Task: estimate the r²SCAN result for AlInCs2O4 [I-4, No. 82].
Answer: D_calc 5.16 g/cm3, E_hull (compound itself excluded from the hull) 26 meV atom⁻¹ and cohesive energy 4.54 eV/atom

Q: What does r²SCAN+rVV10 give for AcCsTe2 [R-3m, No. 166]?
A: The D_calc is 5.59 g/cm3, the E_hull (compound itself excluded from the hull) is -110 meV atom⁻¹ and the cohesive energy is 4.17 eV/atom.